{"formula": "GaN", "case": "nitrogen self-interstitial adjacent to a boron-on-gallium substitution, charge 0, spin 1/2, about Cs symmetry, nucleus: N with 1 N at 1.35 Å, 1 B at 1.50 Å and 1 Ga at 2.17 Å, part of the defect and with the most spin", "xc": "HSE06", "¹⁴N A-tensor eigenvalue of smallest magnitude [MHz]": -5.50, "¹⁴N principal hyperfine coupling constant (middle by magnitude) [MHz]": -6.89, "largest-magnitude principal value of the ¹⁴N hyperfine tensor [MHz]": 93.0, "part of the ¹⁴N hyperfine constant a_iso due to core-electron spin polarization [MHz]": -32.9}